Within r²SCAN+rVV10, the reaction C6H9* + H2O → BuCCH + OH* at a full inhibitor layer of 1-hexyne (bound by BuCCH + OH* → C6H9* + H2O; 5.0 per nm²) on amorphous HfO2 with 6.7 OH per nm² (1.19 nm² cell) (remark: one patch of a glass that a learned potential made; other bonds change too; the reference surface relaxed to a lower form) is found to have a length of the new O-Hf bond in the product of 2.00 Å.